DFT results

compound	case	method	remark	ΔE_B(O 1s) with respect to the pristine-film O average [eV]
amorphous InGaZnO4	O atom (of a hydroxyl; neighbours Ga at 1.95 Å (which has 5 O), Zn at 2.03 Å (5 O), In at 2.26 Å (5 O); H at 1.009 Å; 1.01 Å from the defect) at an O vacancy holding two H (charge +2; as one H on metal and a hydroxyl; the missing O was bonded to 2 In, 1 Ga and 1 Zn; nearest metals Ga at 2.0 Å, In at 2.2 Å, Zn at 2.5 Å, In at 2.5 Å and Zn at 3.2 Å)	HSE06 ΔSCF on r²SCAN geometries	a learned potential made the glass; without the cell's charged background, about 0.2 eV higher per unit of positive charge	1.37